Calculated properties

| Compound | Case | Theory | Remark | Result |
|---|---|---|---|---|
| amorphous indium-gallium oxide (1:5 In:Ga) | Ga atom (bonded to 4 O; 3.86 Å from the defect) at an O vacancy (charge +2; the missing O was bonded to 3 Ga; nearest metals Ga at 2.2 Å, Ga at 2.3 Å, Ga at 2.3 Å, Ga at 3.4 Å and In at 3.4 Å) | HSE06 on r2SCAN geometries | such values missed their lab check; a learned potential made the glass | ⁷¹Ga quadrupole coupling C_Q (eQV_zz/h) -15.0 MHz |
| the reaction Rh(MeCp)(chd)* → Rh(cyclo[C(CH2)CHCHCHCH])(chd)* + H* on Rh(211) precovered with 7.9 NH per nm² | 1.78 nm² cell, chd: 1,3-cyclohexadiene | RPBE//rev-vdW-DF2 | - | transition-state energy relative to the gas-phase reactant 2.38 eV |